Li5NCl2 (R-3m)
functional: HSE06
calculated lowest direct band-gap energy E_dir: 3.245 eV

AgBiO2 (C2/m)
functional: PBE+D3(BJ)
calculated lowest direct band-gap energy E_dir: 1.931 eV

MgZnF4 (P-421m), (100) surface, 7.1 Å film
functional: GLLB-SC
calculated lowest direct band-gap energy E_dir: 8.514 eV

AgCu3O2, (0001) film, ≈12-Å-thick layer, indices in the ordered crystal's lattice basis
functional: HSEsol
calculated lowest direct band-gap energy E_dir: 2.080 eV

Si5C3Ge2 (C2)
functional: PBEsol
calculated lowest direct band-gap energy E_dir: 0.484 eV

aluminium chloride (C2/m), sheet, 1 layer thick
functional: r²SCAN+D3(BJ)
calculated lowest direct band-gap energy E_dir: 6.368 eV

zinc blende Si0.5Ge0.5, (1 1 0) face, hydrogen-terminated film, 4.0 Å thick
functional: PBE0@PBE
calculated lowest direct band-gap energy E_dir: 3.610 eV

hexagonal lithium phosphide, (11-20) face, d_slab = 8.5 Å
functional: r2SCAN
calculated lowest direct band-gap energy E_dir: 1.276 eV